DFT results

## CoMg2In2 (space group P4/mmm)
GGA-PBEsol results
remark: doubtful: the cell and its end members may not have kept one structure
ΔE_mix vs. Pm-3m CoIn4 and Pm-3m CoMg4: -76.15 meV per atom